Calculated properties

crystal	space group	case	theory	result
PdNiSi2	Pmn21, no. 31	-2.4% uniaxial strain along [010]	DFT-PBEsol	energy relative to the unstrained cell 4.985 meV/atom; uniaxial stress, positive in tension -4.785 GPa
GdRu4Ga8	I4/mmm	+3% biaxial strain in the (001) plane	PET-OMat-S (machine-learned potential)	energy relative to the unstrained cell 15.62 meV/atom; mean in-plane stress, positive in tension 4.683 GPa
zinc-blende InP	-	+2.4% biaxial strain in the (110) plane	GFN1-xTB (tight binding)	energy relative to the unstrained cell 10.61 meV/atom; mean in-plane stress, positive in tension 2.648 GPa
RuIrCo2	C2/m	+0.8% uniaxial strain along [010]	PET-OMat-S (machine-learned potential)	energy relative to the unstrained cell 0.926 meV/atom; uniaxial stress, positive in tension 2.909 GPa
LiCaN	Pnma, no. 62	+2% biaxial strain in the (001) plane, other dimensions held	vdW-DF	energy relative to the unstrained cell 5.990 meV/atom; mean in-plane stress, positive in tension 3.061 GPa
AuCuSn8	C222	+1.6% uniaxial strain along [010], other dimensions held	SevenNet-0 (machine-learned potential)	energy relative to the unstrained cell 1.063 meV/atom; uniaxial stress, positive in tension 0.838 GPa
Ga2Al2SbPAs2	Aem2	-4.5% biaxial strain in the (010) plane	WC	energy relative to the unstrained cell 44.52 meV/atom; mean in-plane stress, positive in tension -6.605 GPa
ordered Ge0.75Si0.25O2	R-3, no. 148	-2% biaxial strain in the (10-10) plane	rigid-ion Morse (force field)	energy relative to the unstrained cell 10.96 meV/atom; mean in-plane stress, positive in tension -10.39 GPa